* Ga2PAs (P2, no. 3), neutral Ga vacancy (site 4 of 4), 32-atom cell: DFT (PBEsol) avg. 1NN radial relaxation around the defect (+ outward, − inward) -0.252 Å, maximum change in position of a host atom 0.351 Å
* LuPdIn (P31m), neutral Pd-on-Lu antisite, 27-atom cell: DFT (r2SCAN) avg. 1NN radial relaxation around the defect (+ outward, − inward) -0.079 Å, maximum change in position of a host atom 0.401 Å
* α-GeTe (R3m), neutral Te vacancy, 32-atom cell: DFT (PBE) avg. 1NN radial relaxation around the defect (+ outward, − inward) -0.243 Å, maximum change in position of a host atom 0.260 Å
* Hf3Zr2N5 (C2/m, no. 12), neutral N vacancy (site 3 of 3), 30-atom cell: DFT (r2SCAN) avg. 1NN radial relaxation around the defect (+ outward, − inward) 0.035 Å, maximum change in position of a host atom 0.049 Å
* Se5S (C2, no. 5), neutral antisite Se on the S sublattice, 36-atom cell: PBE+D3(BJ) avg. 1NN radial relaxation around the defect (+ outward, − inward) 0.058 Å, maximum change in position of a host atom 0.069 Å
* TiTaSi4 (Amm2, no. 38), neutral antisite Ti on the Ta sublattice, 30-atom cell: DFT (PBEsol) avg. 1NN radial relaxation around the defect (+ outward, − inward) -0.029 Å, maximum change in position of a host atom 0.038 Å
* GeSi2N4 (P2_1/m, no. 11), neutral N vacancy (site 2 of 4), 28-atom cell: DFT (PBE) avg. 1NN radial relaxation around the defect (+ outward, − inward) -0.072 Å, maximum change in position of a host atom 0.228 Å
* NbWSe2Te2 (P3m1), neutral Se vacancy (next to 3 Nb), 24-atom cell: rev-vdW-DF2 avg. 1NN radial relaxation around the defect (+ outward, − inward) 0.229 Å, maximum change in position of a host atom 0.357 Å
* ZrSn2GeO8 (I-4, no. 82), neutral Sn vacancy (4-fold site), 24-atom cell: DFT (PBE) avg. 1NN radial relaxation around the defect (+ outward, − inward) 0.103 Å, maximum change in position of a host atom 0.204 Å
* In4AlSb5 (Cm, no. 8), neutral Sb vacancy (site 1 of 5), 30-atom cell: DFT (PBEsol) avg. 1NN radial relaxation around the defect (+ outward, − inward) -0.558 Å, maximum change in position of a host atom 0.819 Å
* Ga3AlPAs3 (Pm), neutral Ga-on-P antisite, 32-atom cell: DFT (PBEsol) avg. 1NN radial relaxation around the defect (+ outward, − inward) 0.058 Å, maximum change in position of a host atom 0.140 Å
* Ni4CuAl5 (P4/m, no. 83), neutral antisite Al on the Ni sublattice, 30-atom cell: DFT (r2SCAN) avg. 1NN radial relaxation around the defect (+ outward, − inward) 0.117 Å, maximum change in position of a host atom 0.126 Å